Simulation summary

Calculations on a Ga atom (neighbours O at 1.89, 1.91, 1.98 and 2.11 Å; H at 1.61 Å; nearest metal In at 2.99 Å; 1.61 Å from the defect) at an O vacancy with one H 3.8 Å away (charge -1; as H on metal; the missing O was bonded to 1 Ga and 2 Zn; the metals nearest to the vacant site are In at 1.6 Å, In at 1.8 Å, Zn at 1.9 Å, Zn at 3.5 Å and In at 3.6 Å) in amorphous In-Ga-Zn-O (In:Ga:Zn = 5:1:3) with LAK on r2SCAN geometries (remark: such values missed their lab check; a learned potential made the glass; it may ionize in a larger cell; metals trap two of the electrons, and in HSE06 such forms are almost never as stable as charge +1) yield a ⁷¹Ga QCC (C_Q) of 10.6 MHz and a quadrupolar asymmetry of 0.83. Calculations on a Hf atom (bonded to 4 N, and to 2 Ir of the surface) of intact adsorbed Hf(NEtMe)4 on bare Ir(111) slab (adsorbed at a surface density of 0.63 × 10¹⁴ per cm²) with PBEsol ΔSCF on r2SCAN+rVV10 geometries (remark: not checked against measurements; less sure for a transition metal in a compound) yield a core-level Hf 4f7/2 binding-energy shift (relative to Hf bonded to 4 N in gaseous Hf(NEtMe)4, after adding the adsorbate-free surface's work function) of 0.75 eV. Calculations on atomic H adsorbed on Al-terminated RuAl(100) precovered with 13.0 H per nm² (1.07 nm² cell) with rev-vdW-DF2 yield a q_ads (Bader) of -0.43 e, a change in work function due to adsorption of 0.36 eV and a largest harmonic frequency of the adsorbed species of 1743 cm⁻¹. With rev-vdW-DF2, we obtain for the reaction Al(Me-amd)(CH3)* → Al(Me-amd)* + CH3* on Al/Cu-terminated η2-CuAl(001) (axes b < c < a) (Me-amd: N,N'-dimethylacetamidinate) a stretched Al-C bond length in the TS geometry (bond breaking) of 2.93 angstrom, an imaginary frequency of the transition state (magnitude, rigid slab) of 66 cm⁻¹, a transition-state net Bader charge of the adsorbate of 0.20 e and a change in forward activation energy on including zero-point energy of -0.03 eV. Calculations on AlI₃ adsorbed on Al/Ni-terminated NiAl(110) precovered with 2.4 dmap per nm² (1.64 nm² cell, dmap: 1-dimethylamino-2-propoxide) with r2SCAN+rVV10//rev-vdW-DF2 (remark: the same calculation in rev-vdW-DF2 missed its lab check on clean surfaces; it may split as it lands; the layer has a lower arrangement that the search missed) yield an adsorption energy E_ads (negative = bound) of -1.82 eV. Calculations on the surface reaction Si₃H₈(ads) → SiH₃SiHSiH₃(ads) + H(ads) on Ni/Si-terminated NiSi(111) initially covered with CO at 8.6 per nm² (lateral cell area: 1.16 nm²) with harmonic transition-state theory on r2SCAN+rVV10//rev-vdW-DF2 (remark: the same calculation in rev-vdW-DF2 missed its lab check on clean surfaces' barriers; the barrier may be too high, as the path starts above the reactants' lowest state; the surface itself rearranges; the layer rearranges into a higher form than its reference, and a lower one may exist) yield a log10 of the reactive sticking coefficient at 300 °C, neglecting site blocking by the layer of -17.5. With RPBE//rev-vdW-DF2, we obtain for SiH₃SiHSiH₃ adsorbed on the N(CH₃)₂-precovered Si-terminated TaSi₂(101̄2) surface (3.9 N(CH₃)₂/nm²) (lateral cell area: 1.53 nm²) (remark: the same calculation in rev-vdW-DF2 missed its lab check on clean surfaces; the layer rearranges into a higher form than its reference, and a lower one may exist; an adsorbed state may be short-lived; an adsorbate has partly split) an adsorption energy relative to that on the clean surface (positive = destabilized) of 1.43 eV. Calculations on an ordered monolayer of the phosphonic acid C6H7O3P (R-PO(OH)2 → RPO3H* + ½ H2, R = phenyl) on adsorbate-free Pt(111) surface (grafting density 5 molecules/nm², 2 per simulation cell) with rev-vdW-DF2 (remark: this kind of calculation missed its lab check; includes a rearrangement of the surface) yield a monolayer thickness (top atom of the uncoated surface to top atom of the molecules, excluding H) of 7.4 angstrom. With RPBE + transition-state theory with a kT/h prefactor, we obtain for a Ge dangling bond (backed by two Ge and one O) near the interface of Al2O3 on Ge(001) (0.9 Å into the Ge from interface 1, the upper (001) face of Ge against Al2O3, total charge 0, reaction: Ge• + HF → Ge-F + H) (remark: one path at one site in one model; the released atom ends up bonded, not free; the products have a lower arrangement; a carrier stays in the bands, so the reacting atoms have another charge; not checked against measurements) a common logarithm of the zero-point-corrected back-reaction rate in s⁻¹ at 125 °C of 1.4 and a common logarithm of the zero-point-corrected back-reaction rate in s⁻¹ at 400 °C of 6.3. With PBE0-D3(BJ) on r2SCAN+rVV10 geometries, we obtain for the reaction S-S + H2O → S-OH + H-S of one molecule with one S-S bond in vitreous GeS₂ (at one 2.05 Å bond picked for a low product, with the attacked S bonded to 2 S, and the leaving S to 1 S and 1 Ge at an angle of 98° to the bond) (remark: not checked against measurements; a learned potential made the glass) an energy of the unreacted molecule adjacent to the bond vs. the isolated molecule and guest-free glass of -0.38 eV. Calculations on the reaction SiH3CH3* → CH3* + SiH3* on Si-terminated CoSi2(111) precovered with 0.7 iPr-dad per nm² (1.49 nm² cell, iPr-dad: 1,4-diisopropyl-1,4-diazabutadiene) with harmonic transition-state theory on RPBE//rev-vdW-DF2 yield a log10 of the reverse rate coefficient in s⁻¹ per surface site at 300 °C, for unit coverages of the reacting species of -10.4 and a log10 of the reactive sticking coefficient at 300 °C, neglecting site blocking by the layer of -24.0. With HSE06 on r2SCAN+rVV10 geometries, we obtain for AlN in the flat-layer P6_3/mmc-type hexagonal structure (planarity imposed), with Mg on 16.7% and Hf on 16.7% of cation sites (Al₃₂Mg₈Hf₈N₄₈ SQS supercell, one configuration, coherent with wurtzite (0001) at +3% biaxial strain) (remark: not checked against measurements) an E_VBM − E_VBM(wurtzite film), aligned at the anions of 0.57 eV and a conduction band offset (this phase's CBM minus the wurtzite film's, aligned on the anions) of -0.55 eV. Calculations on the etch step (*N)(*O)2Si(OH) + H2O(g) + H2O(g) → (*O)2Si(OH)2 + *NH + H2O(g) (H2O breaking the Si-N back bond, with a second H2O as the proton's relay) on a-Si₂N₂O (1.7 NH₂ nm⁻², 3.4 OH nm⁻², 3.4 NH nm⁻²) (four-coordinate Si site, Si-O = 1.62/1.63/1.63 Å and Si-N = 1.71 Å in the initial state, 1.71 Å bond dissociates, 1.18 nm² periodic cell) with transition-state theory on HSE06-D3(BJ)//r2SCAN+rVV10 (remark: r2SCAN+rVV10 missed its lab check on barriers; a higher saddle may lie on the way; a lower path may exist; its edge-sharing tetrahedra may be unusually reactive; one patch of a glass that a learned potential made; one site of one small amorphous model; the surface is metastable, as it has a lower form) yield a log10(k/s⁻¹) for barrier crossing from the adsorbed state at 25 °C of -20.2, a log10(k/s⁻¹) for barrier crossing from the adsorbed state at 250 °C of -6.8 and a log10(k/s⁻¹) for barrier crossing from the adsorbed state at 600 °C of 0.3. With HSE06 ΔSCF on r2SCAN geometries, we obtain for a vacancy–Ba defect pair (Vac_O–Ba_Hf) in monoclinic HfO₂ (charge 0, on the O site with 3 Hf at 2.04 to 2.14 Å, atom: Ba with 8 O at 2.38 to 3.24 Å, part of the defect) (remark: such values missed their lab check, which had only other elements) a Ba 3d core-level binding energy shift relative to substitutional Ba on the Hf site in charge state -2 of 1.91 eV. With HSE06, we obtain for a near-interface O_i at the GaN(0001)/Al₂O₃ interface (0.1 Å into the amorphous Al2O3 from interface 2, the N face, (000-1), of GaN against Al2O3, bonded to 3 Al at charge 0, bonded to 3 Al at charge -2) (remark: one site in one model; includes a wider rearrangement of the stack; the defect moves or rebonds away from this site; not converged with the cell's size; its depth differs with its charge; this method missed its lab check) a disproportionation energy U_eff for 2 D^q → D^(q+1) + D^(q−1), q = -1 of -0.91 eV. Calculations on the ligand transfer F* + Al(C2H5)3 → C2H5* + AlF(C2H5)2, which hands C2H5 to a top In atom (originally bonded to 6 F) on InF₃(011̄2) facet (A = 1.17 nm² per surface cell) with rev-vdW-DF2//r2SCAN+rVV10 (remark: r2SCAN+rVV10 missed its lab check on barriers; a lower path may exist; a more strongly bound state lies off this path; the saddle may be that of another motion) yield an effective activation energy Ea,eff (largest uphill climb from any state to a later one, desorption included) of 1.42 eV.